OsBe2H6 (space group Fm-3m) | HSE06 | computed band gap E_g 3.36 eV
CdPb2I6 (space group P-31m) | r²SCAN+rVV10 | computed band gap E_g 2.57 eV
TiSr2GeO6 (space group Fm-3m) | PBEsol | computed band gap E_g 2.83 eV
Sn2Au2Cs (space group C2/m) | r2SCAN | computed band gap E_g 0.00 eV
GaSbO4 (space group P2/c) | HSE06 | computed band gap E_g 3.31 eV
Zr2CBi2 (space group P-3m1) | r2SCAN | computed band gap E_g 0.00 eV
LaNaSiSe4 (space group I-4) | HSE06 | computed band gap E_g 2.14 eV
AlBa2SbO6 (space group Fm-3m) | HSE06 | computed band gap E_g 3.23 eV
K2SrBr4 (space group I-42d) | HSE06 | computed band gap E_g 5.43 eV
GaInHgS4 (space group I-4) | r2SCAN | computed band gap E_g 1.78 eV [experimental value: GaInHgS4 (hexagonal): band gap = 2.41 eV]
GeSi3O8 (space group P3_221) | HSE06 | computed band gap E_g 6.97 eV
pyrochlore Ti2Nd2O7 | HSE06 (remark: 4f levels left out) | computed band gap E_g 4.47 eV
Ta2ZrB6 (space group P6/mmm) | r2SCAN | computed band gap E_g 0.00 eV
RbIF (space group I4/mmm) | HSE06 | computed band gap E_g 2.34 eV
Cs2SnBrF5 (space group I4mm) | r²SCAN+rVV10 | computed band gap E_g 4.43 eV
Mg3Pd2Au2 (space group I4/mmm) | r2SCAN | computed band gap E_g 0.00 eV
ZnCl2 (space group P-3m1) | HSE06 | computed band gap E_g 5.85 eV
Ca2MgO2Br2 (space group I4/mmm) | r2SCAN | computed band gap E_g 4.66 eV
PbFCl-type LaSF | r²SCAN+rVV10 | computed band gap E_g 1.82 eV [experimental value: optical gap = 3.0 eV (tetragonal, PbFCl type, diffuse reflectance)]
BePtSi (space group Pnma) | r2SCAN | computed band gap E_g 0.00 eV
AcAlN2 (space group P21/c) | r²SCAN+rVV10 | computed band gap E_g 3.02 eV
La2GeI2 (space group R-3m) | vdW-DF3-opt2 | computed band gap E_g 0.34 eV
RbAg2AsS4 (space group I222) | HSE06 | computed band gap E_g 1.65 eV
MoO2Cl2 (space group P2_1) | HSE06 | computed band gap E_g 3.06 eV
PtAcLu (space group I4/mmm) | r2SCAN | computed band gap E_g 0.00 eV
LiCsH2 (space group Fd-3m) | HSE06 | computed band gap E_g 4.61 eV
TiRh2Te4 (space group C2/m) | r2SCAN | computed band gap E_g 0.00 eV
Hg2PCl2 (space group P2_1/c) | r2SCAN | computed band gap E_g 2.09 eV
NbIO6 (space group R-3) | r²SCAN+D4 | computed band gap E_g 2.22 eV
In2MgTe2O10 (space group P4_2/mnm) | HSE06+D3 | computed band gap E_g 2.95 eV
Li3N (space group Pm-3m) | r²SCAN+rVV10 | computed band gap E_g 1.15 eV [experimental value: Li3N (P6/mmm): band gap = 2.2 eV (300 K)]
RhAgRb2Cl6 (space group P-3m1) | r²SCAN+rVV10 | computed band gap E_g 1.54 eV